Simulation summary

cubic Si2 Sr1(001) [P4132, no. 213], 8.2 Å film | AM05 (remark: doubtful: it includes the strain energy of another functional's geometry) | surface energy per unit area 0.94 J m-2